Simulation summary

crystal & space group & case & method & remark & result \\
\hline
clean (0001) surface of cobalt & - & surface Co atom (bonded to 9 Co, and to Cl and Hf of the adsorbate; 0.1 Å above the adsorbate-free surface's top heavy atom; one of 2 alike) beside intact adsorbed HfCl4, adsorbed at an areal density of 1.19/nm² & r²SCAN on r²SCAN+rVV10 geometries & - & net Bader charge of the cobalt atom in the ground state 0.10 e; Q_Bader of Co (final state, incl. core-hole charge) -0.01 e; local spin moment ms(Co) in the ground state 1.86 Bohr magnetons; site-resolved Co spin moment after core-hole creation 0.52 Bohr magnetons \\
dimolybdenum carbide & Pbcn, orthorhombic & cobalt-for-carbon substitution & DFT (r2SCAN) & - & q_Bader(Co) -0.67 e; local magnetic moment on Co 0.0 Bohr magnetons; trace of the relaxation volume tensor 8.2 Å^3; minimum Co-Mo distance 2.16 Å \\
Ag & Fm-3m & Co on Ag's site at the intrinsic stacking fault on (111) & DFT (r2SCAN) & - & Bader charge of Co at the site nearest the fault plane 0.31 e; distance between cobalt and its closest atom, for Co on the site nearest the fault plane 2.84 Å; net atomic charge of Co from Bader analysis, far from the fault 0.32 e; distance between Co and its closest neighboring atom, far from the fault 2.857 Å; relaxation volume far from the fault -4.4 Å^3 \\
single Co atom on suspended pristine single-layer 1H-WSe2, 2% biaxial tension applied & - & at the relaxed adatom position & r²SCAN+rVV10 & - & net atomic charge of Co from Bader analysis 0.35 e; Hirshfeld magnetic moment of Co 1.21 Bohr magnetons; total magnetization 1 Bohr magnetons; shortest Co-Se distance 2.23 Å; shortest Co-W distance 2.54 Å \\
molybdenum monocarbide & P-6m2, hexagonal & cobalt-for-carbon substitution & DFT (r2SCAN) & - & q_Bader(Co) -0.37 e; local magnetic moment on Co 0.0 Bohr magnetons; trace of the relaxation volume tensor 8.5 Å^3; minimum Co-Mo distance 2.21 Å; minimum Co-C distance 2.40 Å \\
Ta2N & P-31m & Co migration by the vacancy mechanism, on Ta's site, paired with a vacancy of Ta & DFT (r2SCAN) & - & net Bader charge of the Co atom in the transition state -0.18 e; magnetic moment of Co at the transition state 1.42 Bohr magnetons; saddle-point relaxation volume -4.1 Å^3; minimum Co-N distance at the transition state 2.09 Å; minimum Co-Ta distance at the transition state 2.56 Å \\
clean CoSi2(111) with the surface stacking sequence Si/Co/Si & - & surface Co atom (bonded to 7 Si, and to S of the adsorbate; 0.4 Å below the adsorbate-free surface's top heavy atom) beside reacted SF4 (split into FS (on Co and Si) and 3 × F (on Si)), adsorbed at an areal density of 0.91/nm² & r²SCAN on r²SCAN+rVV10 geometries & other products may be lower & net Bader charge of the cobalt atom in the ground state -0.83 e; Q_Bader of Co (final state, incl. core-hole charge) -0.58 e \\
bare RuAl(110) & - & Co atom (bonded to 7 C, and to 2 Al of the surface) of intact adsorbed CoCp(CO)2, coverage 1.00 per nm² & r²SCAN on r²SCAN+rVV10 geometries & - & net Bader charge of the cobalt atom in the ground state 0.25 e; Q_Bader of Co (final state, incl. core-hole charge) 0.22 e; extra electrons in the adsorbate's Bader volumes with the core hole relative to the ground state (overestimate of charge transfer) 0.92 \\
bare Rh(111) & - & Co atom (in C10H10Co2O4; bonded to 4 C and H, and to 2 Rh of the surface) of reacted dicobalt hexacarbonyl tert-butylacetylene (split into C10H10Co2O4 (on Rh) and 2 × CO (on Rh)), coverage 1.01 per nm² & r²SCAN on r²SCAN+rVV10 geometries & other products may be lower & net Bader charge of the cobalt atom in the ground state 0.55 e; Q_Bader of Co (final state, incl. core-hole charge) 0.40 e; extra electrons in the adsorbate's Bader volumes with the core hole relative to the ground state (overestimate of charge transfer) 0.98 \\
one Co atom on free-standing graphene with a single C vacancy, at 4% biaxial tension & - & where it lands & r²SCAN+rVV10 & - & net atomic charge of Co from Bader analysis 0.69 e; Hirshfeld magnetic moment of Co 0.36 Bohr magnetons; total magnetization 1 Bohr magnetons; shortest Co-C distance 1.78 Å \\
NiAl & Pm-3m & Co on Ni's site at the antiphase boundary on (112), with a shift of 1/2[11-1] & DFT (r2SCAN) & - & Bader charge of Co at the site nearest the fault plane -1.25 e; distance between cobalt and its closest atom, for Co on the site nearest the fault plane 2.463 Å; net atomic charge of Co from Bader analysis, far from the fault -1.98 e; distance between Co and its closest neighboring atom, far from the fault 2.48 Å; relaxation volume far from the fault 0.1 Å^3 \\
Co_i in amorphous SiO2 & - & defect charge +1, energetically preferred site of each cell, arithmetic mean over cells & DFT (r2SCAN) & a learned potential made the glass & net atomic charge of Co from Bader analysis 0.82 e; total magnetization 2 Bohr magnetons \\
tungsten carbide & P-6m2, hexagonal & cobalt-for-tungsten substitution & DFT (r2SCAN) & - & q_Bader(Co) 0.56 e; local magnetic moment on Co 1.08 Bohr magnetons; trace of the relaxation volume tensor -3.1 Å^3; minimum Co-C distance 2.22 Å; minimum Co-W distance 2.80 Å \\
tantalum & Im-3m, cubic & cobalt diffusion by exchange with a vacancy, replacing tantalum, with a tantalum-site vacancy as its partner & DFT (r2SCAN) & - & Bader charge on Co in the most stable configuration -0.96 e; m_Co, lowest-energy state 1.31 Bohr magnetons; relaxation volume in the lowest-energy state -15.2 Å^3; closest Co-Ta contact in the lowest-energy structure 2.77 Å \\
Co adatom on a free-standing 1H-MoSe2 monolayer with a V_Se2 column vacancy (top and bottom Se of the same column missing) & - & at the relaxed adatom position & r²SCAN+rVV10 & - & net atomic charge of Co from Bader analysis 0.24 e; Hirshfeld magnetic moment of Co 2.06 Bohr magnetons; total magnetization 3 Bohr magnetons; shortest Co-Mo distance 2.53 Å \\
ZrN & Fm-3m & interstitial Co & DFT (r2SCAN) & - & q_Bader(Co) 0.15 e; local magnetic moment on Co 0.0 Bohr magnetons; trace of the relaxation volume tensor 14.1 Å^3; minimum Co-N distance 2.03 Å; minimum Co-Zr distance 2.25 Å \\